Calculated properties

At the PBE+D3(BJ) level, a sheet of O1-NiO2 [P-3m1] (1 layer) shows a VBM depth below vacuum of 8.2 eV. According to GGA-PBE, hafnium niobium nitride (Hf2NbN3) [Immm] has an electronic DOS in a window of about ±0.2 eV centered on the Fermi energy of 0.307 states/eV per atom. According to GGA-PBE, a thin film exposing the (100) face of Hf4PtCd intermetallic (film thickness ca. 12 Å, Miller indices {001} in the underlying tetragonal lattice, Nb substitution at the outermost Hf positions) has a work function of 4.1 eV. At the PW91 level, Se substituting for P (next to 1 Al and 3 In) in InAl2P2As [P3m1] (1 in 8) shows a calculated largest energy gap near the Fermi level of 1.196 eV and a calculated E_gap (HOMO-LUMO) of 0.000 eV. According to PBE+D3(BJ), Sb-site Si (Si_Sb) in CdSbS2Br [C2/m] (16.7% Si-doped) has a total spin magnetic moment of the cell of 1 μ_B and a maximum local spin moment of 0.520 μ_B. According to DFT-LDA, the ordered In0.25Al0.75N (11-20) surface [P3m1] (slab thickness = 6.4 Å) has a VBM depth below vacuum of 5.8 eV. According to rev-vdW-DF2, a thin film exposing the (110) face of Cd2As2O7 (with a thickness of about 11 Å) has a VBM depth below vacuum of 7.5 eV. At the GGA-PBEsol level, a neutral Ge vacancy (V_Ge) (site 2 of 2) in GeSi2N4 [Pm] (28-atom supercell, referenced to the pure elements) (remark: doubtful: it includes the strain energy of another functional's geometry) shows an E_form of 8.3 eV. According to DFT-LDA, a neutral O vacancy (V_O) (next to 3 Al and 1 Cu) in scandium copper aluminum oxide (ScCu2AlO4) [P-3m1] (32 atoms/cell) has a calculated largest energy gap near the Fermi level of 1.787 eV and a calculated E_gap (HOMO-LUMO) of 1.787 eV. At the rev-vdW-DF2 level, a two-dimensional crystal of CoSb2Te4 [R-3m] (2-layer-thick film) shows an electronic DOS in a window of about ±0.2 eV centered on the Fermi energy of 0.485 states/eV per atom, a spin polarisation of the electronic states near the Fermi level of 46.65 % and a maximum local spin moment of 0.823 μ_B. At the GGA-PBEsol level, a sheet of MoReS4 [Cm] (2 layers) shows an electronic DOS in a window of about ±0.2 eV centered on the Fermi energy of 0.455 states/eV per atom. At the PBE+D3(BJ) level, MoSeTe [P63mc] shows a harmonic average of the effective mass of holes over crystal directions of 1.081 m_e, a G_Hill of 41.74 GPa, a Young's modulus (Voigt–Reuss–Hill average) of 99.40 GPa, an elastic constant C11 of 159.7 GPa and an elastic constant C12 of 34.50 GPa. According to PBE0@PBE, the (100) surface of IrSbS [Pmn21] (3.8 Å film) has a calculated Eg^dir of 1.450 eV. According to GGA-PBE, Nowotny–Juza LiZnAs has a bulk modulus B of 55 GPa. According to DFT-LDA, the (100) surface plane of stishovite (SiO2) (slab thickness = 18.9 Å) has a VBM depth below vacuum of 8.8 eV. Experiment gives SiO2 (amorphous) an ionisation energy of 9.4 eV. According to GGA-PBE, InGaAsP [P3m1] (remark: doubtful: the gap is so narrow that the bands may be crossed or inverted) has a calculated Eg^dir of 0.097 eV. At the GGA-PBE level, In2GaAs2Sb [Imm2] shows a volume per atom of 30 Å^3/atom. At the MACE-MPA-0+D3(BJ) (machine-learned potential) level, neutral Rb on the Cs site (Rb_Cs) in cesium rubidium tin iodide (CsRbSnI6) [F-43m] (36-atom supercell, referenced to the pure elements) shows an E_form of 0.3 eV. At the DFT-LDA level, a two-dimensional crystal of Pt3Se4Te2 [P3m1] (1-layer-thick film) (remark: doubtful) shows an electronic DOS in a window of about ±0.2 eV centered on the Fermi energy of 0.252 states/eV per atom. At the PET-OMAD-S+D3(BJ) (machine-learned potential) level, Mg4Sn3SiN8 [P3m1] shows a G_Hill of 52.44 GPa, a Young's modulus (Voigt–Reuss–Hill average) of 139.2 GPa, an elastic constant C11 of 226.7 GPa, an elastic constant C12 of 111.4 GPa, an elastic constant C13 of 84.59 GPa and an elastic constant C33 of 200.9 GPa. According to rev-vdW-DF2, neutral W on the S site (W_S) (next to 3 Mo) in WMoS2Te2 [P3m1] (24-atom supercell, referenced to the pure elements) has an E_form of 5.9 eV. At the HSE level, a two-dimensional crystal of PbIBr (remark: doubtful: it includes the strain energy of another functional's geometry) shows a ΔE_mix vs. isostructural 2D PbI2 and 2D PbBr2 of 3.109 meV/atom. At the GGA-PBE level, Ni-site Pd (Pd_Ni) in molybdenum nickel silicide (MoNiSi) [F-43m] (sublattice concentration 1/8) shows a unit-cell parameter a of 5.636 Å, a ⟨dNN⟩ (dopant site, 8-fold coordination) of 2.649 Å and a ΔV/V (per-atom volumes) of 1.713 %. According to GGA-PBEsol, a neutral As vacancy (V_As) in indium arsenide (InAs) (In-rich limit, 32-atom supercell) has an E_form of 2.2 eV. At the GGA-PBEsol level, the (100) surface of PdNiGe2 [Pmn21] (3.6 Å film) (remark: doubtful: it includes the strain energy of another functional's geometry) shows an E_surf of 1.3 J/m2. According to GGA-PBE, the (11-20) surface of InGaAlSb3 [P3m1] (9.0 Å film) has an average distance from each atom to its closest neighbor of 2.713 Å, a vertical distance between the film's topmost and bottommost nuclei of 7.750 Å and a smallest interatomic separation of 2.675 Å. According to GGA-PBEsol, the Ga2AlP2As (010) surface [Cm] (slab thickness = 7.8 Å) has a VBM depth below vacuum of 5.4 eV. At the GGA-PBEsol level, MgGeP2 [I-42d] shows a calculated Eg^dir of 1.302 eV. In experiments on MgGeP2 (sphalerite, F-43m), the band gap is 2.0 eV. According to HSE, Nb substituting for Hf in a sheet of HfNCl (1 in 8) has a calculated largest energy gap near the Fermi level of 2.721 eV and a calculated E_gap (HOMO-LUMO) of 0.000 eV. According to GGA-PBE, the rutile-type ZrO2 (100) surface (slab thickness = 9.7 Å) has a VBM depth below vacuum of 7.2 eV. According to r²SCAN, Pd-site Ni (Ni_Pd) (site 2 of 3) in Y3Pd4 intermetallic [R-3] (sublattice concentration 1/16) has a unit-cell parameter a of 13.20 Å, a unit cell dimension c of 5.694 Å, a ⟨dNN⟩ (dopant site, 8-fold coordination) of 2.880 Å and a ΔV/V (per-atom volumes) of -0.562 %. At the MACE-MPA-0 (machine-learned potential) level, ordered Si0.25Ge0.75O2 [P-4m2] shows a volume per atom of 20 Å^3/atom.